{"compound": "gaseous GaMe2(NH2)", "system": "name: amidodimethylgallium", "method": "B2GP-PLYP-D3(BJ)//ωB97X-D3(BJ)", "ionisation energy (vertical) [eV]": 9.27}
{"compound": "the reaction Hf(N(CH3)2)4(NH)* → Hf(N(CH3)2)4* + NH* on Hf/N-terminated HfN(100)", "method": "RPBE//rev-vdW-DF2", "remark": "the program warned about an electronic state", "transition-state energy relative to the adsorbed reactant [eV]": 1.92}
{"compound": "amorphous In-Ga-Zn oxide (In:Ga:Zn = 2:1:1)", "system": "O atom (bonded to 1 In and 2 Ga at 1.84 to 2.31 Å), defect-free, quenched sample 5", "method": "HSE06 on r2SCAN geometries", "remark": "such values missed their lab check; a learned potential made the glass", "oxygen-17 quadrupolar coupling C_Q [MHz]": 4.52}
{"compound": "one Ga atom on suspended single-layer 1H-MoS2 with a pair of neighbouring V_S in the upper face", "system": "TS for passing through the sheet", "method": "r2SCAN+rVV10", "distortion energy of the sheet [eV]": 4.98}
{"compound": "SiHI adsorbed on Si-terminated hexagonal MoSi2(10-11)", "method": "optB88-vdW//rev-vdW-DF2", "remark": "the same calculation in rev-vdW-DF2 missed its lab check; the surface itself rearranges; some starts fell apart, so it may be short-lived", "ΔEf (vs. SiH4(g), HI(g), H2(g)) [eV]": -1.79}
{"compound": "gas-phase reaction Fe(CO)4(PH3) → Fe(CO)3(PH3) + CO", "method": "a collision-limit estimate on PBE0-D3(BJ)", "remark": "not checked against measurements; a ground state's spin is unsure", "log10 of an upper bound on the high-pressure rate constant in s⁻¹ at 200 °C": 2.9, "log10 of an upper bound on the high-pressure rate constant in s⁻¹ at 300 °C": 5.9, "log10 of an upper bound on the high-pressure rate constant in s⁻¹ at 400 °C": 8.0}
{"compound": "layered hexagonal (held flat) AlN with B on 8.33% of the cation sites", "system": "clamped to the wurtzite phase's (0001) plane at -3% biaxial strain, one quasi-random Al44B4N48 cell", "method": "r2SCAN", "remark": "not checked against measurements", "total energy relative to the wurtzite-structure film [meV per formula unit]": 579.2}
{"compound": "a-Si3N4 surface bearing 4.3 NH2 groups and 4.3 NH groups per nm²", "system": "reaction [C2H3O2]* + Hf(MeCp)2Me2 → Me* + [C2H3O2]Hf(MeCp)2Me (Hf(MeCp)2Me2 = dimethylbis(methylcyclopentadienyl)hafnium) at a full inhibitor layer of acetic acid (bound by AcOH + NH2* → C2H3O2* + NH3; 4.3 per nm²), less one molecule per cell,, supercell area 1.16 nm², p_gas = 10 Pa", "method": "transition-state theory on HSE06-D3(BJ)//r2SCAN+rVV10", "remark": "not checked against measurements; its edge-sharing tetrahedra may be unusually reactive; one patch of a glass that a learned potential made; the slab has a lower form; with estimated vibrations", "Arrhenius activation energy for desorption of the gaseous product at 250 °C [eV]": 0.81, "log10(k_des/s⁻¹) of the gaseous product at 250 °C": 11.5}
{"compound": "reduced-density amorphous InGaZnO4 (ρ = 5.53 g cm⁻³)", "system": "O atom (of a hydroxyl; neighbours Ga at 2.12 Å (which has 5 O), In at 2.23 Å (6 O), In at 2.27 Å (5 O); H at 0.964 Å; 0.96 Å from the defect) at interstitial H (charge +1; as a hydroxyl; nearest metals In at 2.6 Å, Ga at 2.6 Å, In at 3.0 Å, Ga at 3.0 Å and Zn at 3.5 Å)", "method": "LAK with a full core hole on r2SCAN geometries", "remark": "such values missed their lab check; a learned potential made the glass; includes a lasting rearrangement of the glass", "O K-edge absorption onset shift relative to the same atom without the defect [eV]": 1.49, "shift in the center of gravity of the O K-edge absorption relative to the same atom without the defect [eV]": 0.59}
{"compound": "copper", "space_group": "Fm-3m", "system": "Y_Cu at the (111) extrinsic stacking fault", "method": "r2SCAN", "remark": "this method missed its lab check", "change in fault energy per 1% of sites, estimated for a dilute random solid solution [mJ/m²]": -5.7}
{"compound": "surface reaction Ru(CH3)F4* + H* ⟶ RuF4* + CH4* on the Ru(0001) slab", "method": "r2SCAN+rVV10//rev-vdW-DF2", "remark": "this method puts whole depositions too far uphill", "reaction energy for separately adsorbed reactants and products [eV]": 0.16}
{"compound": "amorphous SiO2 with 4.1 OH/nm²", "system": "reaction O-[C3H9Si]* + MoOCl4 → O-MoOCl3* + [C3H9Si]Cl at a full inhibitor layer of (dimethylamino)trimethylsilane (bound by SiMe3(NMe2) + H* → SiC3H9* + C2H7N; 2.8 per nm²), less one molecule per cell,, 1.45 nm² supercell", "method": "rev-vdW-DF2//r2SCAN+rVV10", "remark": "not checked against measurements; from a constrained structure, not a true saddle; one patch of a glass that a learned potential made; the slab has a lower form", "transition-state energy relative to the separated reactants [eV]": 1.49, "Ea from the adsorbed state [eV]": 2.03}
{"compound": "SiO2 on Si(001) (model 3)", "system": "mean line of the regular Si atoms inside the amorphous SiO2 in a stack", "method": "PBEsol on HSE06 geometries", "remark": "one small model of the interface; the frozen core made Si's shifts 12% too large in test molecules", "standard deviation of the initial-state Si 2p core-level shift across atoms [eV]": 0.23}
{"compound": "cation–anion co-doped tetragonal Hf0.5Zr0.5O2 (P42/nmc) with Al on 3.12% of cation sites and F on 1.56% of anion sites", "system": "unstressed, disorder represented by a single Zr16Hf15AlO63F quasirandom cell", "method": "PBEsol", "remark": "not checked against measurements", "⟨ε∞⟩": 5.30}
{"compound": "excess Cu atom in non-crystalline TeO2", "system": "charge state q = 0, arithmetic mean over cells", "method": "HSE06 on r2SCAN geometries", "remark": "not checked against measurements; a learned potential made the glass; charge or spin leaves the guest in some cells", "effective migration barrier over 10 Å, measured from the lowest site [eV]": 1.22}
{"compound": "hydrogen-terminated (100) surface of Si0.5Ge0.5 (2×1 reconstruction, one H per dimer atom)", "system": "reaction Si-H* + AlMe3 → Si-AlMe2* + CH4 (ligand exchange on a hydrogen-ended surface), 1.22 nm² surface cell", "method": "HSE06-D3(BJ)//r2SCAN+rVV10", "remark": "not checked against measurements; one random arrangement of the alloy", "activation barrier from the adsorbed state [eV]": 0.95, "transition-state energy relative to the separated reactants [eV]": 0.31, "energy barrier of the reverse surface reaction, from adsorbed products [eV]": 1.40, "overall kinetic barrier for reaction and desorption (largest cumulative climb between any state and a later one) [eV]": 0.95}